Computed values

compound, symmetry, case, theory, remark, result
rhombohedral GaInO₄Zn, "R3m, #160", "Sc_In center, ordered model, charge q = 0, n_def = 1×10²⁰ cm⁻³", PBEsol (partly with r2SCAN force constants) + T-matrix and Boltzmann transport, "the same calculation in r2SCAN missed its lab check; the real, disordered material conducts heat much less well", mean defect-induced phonon scattering rate at 0.5 THz 0.0064 ns⁻¹; mean defect-induced phonon scattering rate at 1 THz 0.10 ns⁻¹; mean defect-induced phonon scattering rate at 1.5 THz 0.58 ns⁻¹; mean defect-induced phonon scattering rate at 2 THz 1.4 ns⁻¹; mean defect-induced phonon scattering rate at 3 THz 17 ns⁻¹; mean defect-induced phonon scattering rate at 4 THz 17 ns⁻¹
3C-SiC, F-43m, "Na on C's site, charge +3, Na relaxed off the site, no free-carrier scattering, 1e20 defects/cm³", r2SCAN + T-matrix and Boltzmann transport, "this method missed its lab check on dopants that give free carriers; the defect's scattering is probably a little low; rough, as an atom is too loosely held to be harmonic", mean defect-induced phonon scattering rate at 2 THz 620 ns⁻¹; mean defect-induced phonon scattering rate at 3 THz 24 ns⁻¹; mean defect-induced phonon scattering rate at 4 THz 17 ns⁻¹; mean defect-induced phonon scattering rate at 6 THz 41 ns⁻¹; mean defect-induced phonon scattering rate at 8 THz 160 ns⁻¹; mean defect-induced phonon scattering rate at 12 THz 150 ns⁻¹
zinc-blende SeZn, -, "Mg_Zn center, neutral, defect concentration 1 × 10²⁰ cm⁻³", r2SCAN + T-matrix and Boltzmann transport, this method missed its lab check, mean defect-induced phonon scattering rate at 0.5 THz 0.012 ns⁻¹; mean defect-induced phonon scattering rate at 1 THz 0.23 ns⁻¹; mean defect-induced phonon scattering rate at 1.5 THz 2.3 ns⁻¹; mean defect-induced phonon scattering rate at 2 THz 9.2 ns⁻¹; mean defect-induced phonon scattering rate at 3 THz 24 ns⁻¹
ZB AsGa, -, "Sb_As center, neutral, defect concentration 1 × 10²⁰ cm⁻³", HSE06 (partly with r2SCAN force constants) + T-matrix and Boltzmann transport, the same calculation in r2SCAN missed its lab check, mean defect-induced phonon scattering rate at 0.5 THz 0.0059 ns⁻¹; mean defect-induced phonon scattering rate at 1 THz 0.13 ns⁻¹; mean defect-induced phonon scattering rate at 1.5 THz 1.4 ns⁻¹; mean defect-induced phonon scattering rate at 2 THz 21 ns⁻¹; mean defect-induced phonon scattering rate at 3 THz 15 ns⁻¹; mean defect-induced phonon scattering rate at 4 THz 1.9 ns⁻¹
corundum-type Ga₂O₃, -, "Hᵢ center, +1 charge state, 1 × 10²⁰ defects per cm³, excluding phonon scattering by free carriers", HSE06 (partly with r2SCAN force constants) + T-matrix and Boltzmann transport, the same calculation in r2SCAN missed its lab check on dopants that give free carriers; the defect's scattering is probably a little low, mean defect-induced phonon scattering rate at 1.5 THz 0.74 ns⁻¹; mean defect-induced phonon scattering rate at 2 THz 2.8 ns⁻¹; mean defect-induced phonon scattering rate at 3 THz 31 ns⁻¹; mean defect-induced phonon scattering rate at 4 THz 48 ns⁻¹; mean defect-induced phonon scattering rate at 6 THz 42 ns⁻¹; mean defect-induced phonon scattering rate at 8 THz 83 ns⁻¹
zinc-blende Ge₀.₅Si₀.₅, -, "C_Si center, ordered model, charge q = 0, n_def = 1×10²⁰ cm⁻³", PBEsol (partly with r2SCAN force constants) + T-matrix and Boltzmann transport, "the same calculation in r2SCAN missed its lab check; the real, disordered material conducts heat much less well", mean defect-induced phonon scattering rate at 0.5 THz 0.0022 ns⁻¹; mean defect-induced phonon scattering rate at 1 THz 0.048 ns⁻¹; mean defect-induced phonon scattering rate at 1.5 THz 0.38 ns⁻¹; mean defect-induced phonon scattering rate at 2 THz 2.9 ns⁻¹; mean defect-induced phonon scattering rate at 3 THz 62 ns⁻¹; mean defect-induced phonon scattering rate at 4 THz 73 ns⁻¹
Ge-I, -, "Hᵢ center, -1 charge state, 1 × 10²⁰ defects per cm³, excluding phonon scattering by free carriers", r2SCAN + T-matrix and Boltzmann transport, this method missed its lab check on dopants that give free carriers, mean defect-induced phonon scattering rate at 0.5 THz 0.019 ns⁻¹; mean defect-induced phonon scattering rate at 1 THz 0.38 ns⁻¹; mean defect-induced phonon scattering rate at 1.5 THz 4.4 ns⁻¹; mean defect-induced phonon scattering rate at 2 THz 42 ns⁻¹; mean defect-induced phonon scattering rate at 3 THz 25 ns⁻¹; mean defect-induced phonon scattering rate at 4 THz 15 ns⁻¹
cubic C, "Fd-3m, #227", "Fᵢ center, charge 0, 1 unpaired e⁻, defect conc. 1E20/cm³", r2SCAN + T-matrix and Boltzmann transport, "this method missed its lab check; leaves out scattering by the defect's spin or reorientation; rough, as an atom is too loosely held to be harmonic", mean defect-induced phonon scattering rate at 4 THz 1.5 ns⁻¹; mean defect-induced phonon scattering rate at 6 THz 180 ns⁻¹; mean defect-induced phonon scattering rate at 8 THz 9.0 ns⁻¹; mean defect-induced phonon scattering rate at 12 THz 13 ns⁻¹; mean defect-induced phonon scattering rate at 16 THz 56 ns⁻¹; mean defect-induced phonon scattering rate at 24 THz 84 ns⁻¹